Calculated properties

Within HSE06 + transition-state theory with r²SCAN prefactors, oxygen vacancy, low-density amorphous InGaZnO4, 5.53 g/cc (168-atom cell, configuration 5) (remark: a learned potential made the glass; not checked against measurements; corrected for the glass's own relaxation) is found to have a log10 of the defect diffusion coefficient in cm²/s at 100 °C, with the Fermi level at the CBM and trapping at charge 0 of -20.9, a log10 of the defect diffusion coefficient in cm²/s at 200 °C, with the Fermi level at the CBM and trapping at charge 0 of -16.9, a log10 of the defect diffusion coefficient in cm²/s at 300 °C, with the Fermi level at the CBM and trapping at charge 0 of -14.2 and a log10 of the defect diffusion coefficient in cm²/s at 400 °C, with the Fermi level at the CBM and trapping at charge 0 of -12.4.